Simulation summary

Calculations on tetragonal SrMg2SnGe (I4mm) with r2SCAN meta-GGA yield a Ge quadrupolar coupling magnitude of 48.7 MHz and a highest nuclear quadrupole resonance frequency of germanium of 8.12 MHz.
With r2SCAN meta-GGA, we obtain for orthorhombic V11Rh (Immm) a first-neighbor distance r(V–V) of 2.51 Å and a closest V–Rh contact distance of 2.59 Å.
Calculations on monoclinic Sr6AsN2Cl3 (C2/m) with r2SCAN+rVV10 yield an atomic volume of 25.3 Å³ per atom.
With HSE06 hybrid DFT, we obtain for CsAg2SnCl8 (P-1) a largest magnitude of the magnetisation integrated over one Ag-centred atomic sphere of 0.18 μB and a largest magnitude of the magnetisation integrated over one Cl-centred atomic sphere of 0.16 μB.
Calculations on tetragonal Ti3Mn4Ga (P4/mmm) with r2SCAN meta-GGA yield a gallium 4p occupation number per atom of 2.7 and a mean energy of the filled gallium 4p states measured from the Fermi level of -3.55 eV.
Calculations on GdTcRhSi2 (I-4m2) with r2SCAN meta-GGA yield a reflectance at 450 nm of 45 %, a reflectance at 550 nm of 48 %, a reflectance at 633 nm of 53 % and a reflectance at 650 nm of 52 %.
With r2SCAN+rVV10, we obtain for rhombohedral platinum sesquisulfide (Pt2S3) (R-3m) an imaginary part of the dielectric constant due to interband transitions at 0.5 eV of 4.9, an imaginary part of the dielectric constant due to interband transitions at 0.75 eV of 18, an imaginary part of the dielectric constant due to interband transitions at 1 eV of 23, an imaginary part of the dielectric constant due to interband transitions at 1.25 eV of 29, an imaginary part of the dielectric constant due to interband transitions at 1.5 eV of 22 and an imaginary part of the dielectric constant due to interband transitions at 2 eV of 19.
With r2SCAN meta-GGA, we obtain for Ca2Ni3B6 (Cmmm) (remark: metallic, and in good metals electrons carry most of the heat) a bulk-to-shear modulus ratio of 1.32, a longitudinal sound velocity v_L of 8.49 km/s, a sound velocity v_T (shear mode) of 5.22 km/s, an average sound speed v_avg of 5.76 km/s, a Debye temperature θ_D of 783 K and a minimal lattice thermal conductivity (k_min) of 2.2 W m-1 K-1.